Computed values

substitutional F_N in an a-HfO2/a-SiO2 stack between TiN(001) electrodes with an O excess of 1.7 nm⁻², in the electrode's outer plane at interface 1 (with the amorphous HfO2), at a site bonded to 5 Ti, 8.6×10¹³ per cm²
functional: HSE
remark: one site in one model; not checked against measurements
formation energy at the metal gate Fermi level, chemical potentials from F2 and N2 molecules: -1.80 eV

chlorine on oxygen's site in a stack of monoclinic HfO2(010) sandwiched between TiN(001) electrodes with 3.7 more oxygen atoms per nm², site in the monoclinic-phase HfO2 film with 3 Hf bonds, 10.2 Å from the electrode's outermost plane at interface 1, 9.4×10¹³ cm⁻²
functional: HSE
remark: one site in one model; includes a wider rearrangement of the stack; not checked against measurements
formation energy at the metal gate Fermi level, chemical potentials from Cl2 and O2 molecules: 4.77 eV